Calculated properties

1. the reaction tmm* + O* → CH2C(CH)CH2* + OH* on Mo(111), tmm: trimethylenemethane: RPBE//rev-vdW-DF2 Ea relative to separately adsorbed reactants 1.14 eV
2. reaction dmbd* + O* → CH3C(CH)C(CH2)CH3* + OH* on Ru(10-15), dmbd: 2,3-dimethylbutadiene: rev-vdW-DF2 (remark: this method missed its lab check) Ea relative to separately adsorbed reactants 1.76 eV
3. reaction Rh(acac)* + H* → Rh* + Hacac* on Rh(211), Hacac: acetylacetone (enol), acac: acetylacetonate: optB88-vdW//rev-vdW-DF2 (remark: the same calculation in rev-vdW-DF2 missed its lab check; the saddle is only one stage's, and another may be higher; DFT didn't follow the whole path) Ea relative to separately adsorbed reactants 1.07 eV